LC-ωPBE run on CsRbK2Cd4As4 (C2/m), +2.4% uniaxial strain along [001], other dimensions held finished: calculated band gap = 5.22 eV
r²SCAN0 run on CZTS (Cu2ZnSnS4) (Pmn21) finished: calculated band gap = 2.34 eV
rMS-RPBEl run on AgAl6Ti (P4/mmm), at the lattice parameters of TiCuAl6 finished: calculated band gap = 0.00 eV
HISS run on Mo4V2C3 (P31m) finished: calculated band gap = 0.00 eV
HSEsol run on Au2HfSc2 (P-3m1) finished: calculated band gap = 0.00 eV
HSE06 run on HfN6VW4 (P3m1) (remark: not the ground state; doubtful) finished: calculated band gap = 0.00 eV
SCAN run on MgPd5As (P4/mmm) finished: calculated band gap = 0.00 eV
HSE06 run on tristrontium silicate (Sr3SiO5) (P-43m) finished: calculated band gap = 4.52 eV